MS-PBEl gives a (010)-oriented InAl2NAs2 surface (Cm, No. 8) (3.7 Å film) an ionization potential of 5.57 eV. DFT (r2SCAN) predicts that the calcium tin selenide Ca3SnSe4 (Pm-3m, No. 221) (remark: doubtful: the gap is so narrow that the bands may be inverted) has a mean electron effective mass of 0.07 electron masses. hybrid DFT (HSE06) gives V substituting for Si (site 2 of 2) in coesite (SiO2) (C2/c) (1 in 8) a lattice constant a of 7.276 Å, a lattice constant b of 12.49 Å, a lattice constant c of 7.234 Å, a mean distance from the doped site to its 4 nearest neighbours of 1.764 Å and a change in volume per atom of 3.397 %. hybrid DFT (HSE06) predicts that a neutral indium vacancy defect (Vac(In)) (site 4 of 5) in intermetallic MgLa3In12 (P4/mmm, No. 123) (32-atom cell) has a density of states within about 0.4 eV of the Fermi level of 0.393 states/eV per atom. DFT-PBEsol gives a (010)-oriented intermetallic Nb4Ni surface (Fmmm, No. 69) (4.3 Å film) a work function of 4.36 eV. DFT (r2SCAN) gives a (110)-oriented intermetallic Zr4NbZn5 surface (P4/mmm, No. 123) (9.5 Å film) a calculated band gap of 0.00 eV. rVV10 gives a two-dimensional crystal of calcium bismuth sulfide CaBi2S4 (R-3m, No. 166) (2 layers) an ionization potential of 6.20 eV. hybrid DFT (HSE06) gives a neutral phosphorus vacancy defect (Vac(P)) (site 2 of 3) in Nb8As3P5 (Cmm2, No. 35) (32-atom cell) a density of states within about 0.4 eV of the Fermi level of 0.254 states/eV per atom.